Computed values

With DFT-LDA, we obtain for the (110) AuCu2Sn3 surface in No. 12 (12.4 Å thick layer) a work function of 4.5 eV.
With r2SCAN+D3(BJ)-ATM, we obtain for the neutral As_i defect in luzonite-type InGa3As4 (periodic cell with 32 atoms) a net spin moment of the cell of 1 μB and a largest spin moment on one atom of 0.145 μB.
Calculations on the As_Te defect (site 4 of 4) in a sheet of WMoTe4 (dopant: As, 6.25%) with DFT (PBE) yield a work function of 4.3 eV.
With r2SCAN meta-GGA, we obtain for HfZrTi2Mo2N6 in No. 6 a theoretical band gap of 0.0 eV.
With DFT (PBEsol), we obtain for the (110) LiSi2N3 surface in No. 36 (9.2 Å thick layer) a surface energy of 1.8 J/m².
With PET-OMat-S (machine-learned potential), we obtain for the (11-20) CoNiSi2As2 surface in No. 160 (8.2 Å thick layer) a surface energy of 0.8 J/m².
With PBE+D3(BJ), we obtain for a 2D sheet of Ga2TeSe in No. 160 (1 ML) a cleavage energy of 0.3 J/m².
With DFT-LDA, we obtain for the (11-20) MgZnO2 surface in No. 166 (8.9 Å thick layer) a surface energy of 2.1 J/m².